Calculated properties

SrAgSeF in P4/nmm | r²SCAN shifted to the HSE06 gap | refractive index in the long-wavelength limit: 2.30 | electronic dielectric constant: 5.28 | refractive index at 589 nm: 2.55 | long-wavelength Δn: 0.012 | Δn(589 nm): 0.176 | direct absorption edge (α = 1 μm⁻¹): 2.09 eV
Cs2NaGa3F12 (cesium sodium gallium fluoride) in R-3m | r²SCAN shifted to the HSE06 gap | refractive index in the long-wavelength limit: 1.44 | electronic dielectric constant: 2.08 | refractive index at 589 nm: 1.45 | long-wavelength Δn: 0.008 | Δn(589 nm): 0.008 | V-number: 96
PbMn2I6 (lead manganese iodide) in C2/m | r²SCAN+U+rVV10 shifted to the HSE06 gap | refractive index in the long-wavelength limit: 2.28 | electronic dielectric constant: 5.20 | refractive index at 589 nm: 2.41 | long-wavelength Δn: 0.111 | Δn(589 nm): 0.142 | V-number: 13
BaTiO3 (barium titanium oxide) in C2/m | r²SCAN shifted to the HSE06 gap | refractive index in the long-wavelength limit: 1.93 | electronic dielectric constant: 3.71 | refractive index at 589 nm: 1.96 | long-wavelength Δn: 0.116 | Δn(589 nm): 0.124 | V-number: 34; vs lab value: BaTiO3 (P4mm): electronic permittivity 5.76 (square of refractive index), size of the birefringence 0.07 (single crystal); BaTiO3 (phase not stated): refractive index 2.34 (at 589 nm, listed as isotropic)
SrPbGa4O8 (strontium lead gallium oxide) in Imm2 | r²SCAN shifted to the HSE06 gap with spin–orbit coupling | refractive index in the long-wavelength limit: 1.90 | electronic dielectric constant: 3.62 | refractive index at 589 nm: 1.96 | long-wavelength Δn: 0.028 | Δn(589 nm): 0.040 | V-number: 24
Ba2Ga(OH)7 in C2/c | r²SCAN shifted to the HSE06 gap | refractive index in the long-wavelength limit: 1.66 | electronic dielectric constant: 2.76 | refractive index at 589 nm: 1.68 | long-wavelength Δn: 0.005 | Δn(589 nm): 0.005 | V-number: 58
Rb10Se4S in I4/m | r²SCAN+rVV10 shifted to the HSE06 gap | refractive index in the long-wavelength limit: 1.81 | electronic dielectric constant: 3.28 | refractive index at 589 nm: 1.90 | long-wavelength Δn: 0.000 | Δn(589 nm): 0.000 | V-number: 11
Y6MoO12 in R-3 | r²SCAN shifted to the HSE06 gap | refractive index in the long-wavelength limit: 2.08 | electronic dielectric constant: 4.32 | refractive index at 589 nm: 2.15 | long-wavelength Δn: 0.043 | Δn(589 nm): 0.043 | V-number: 20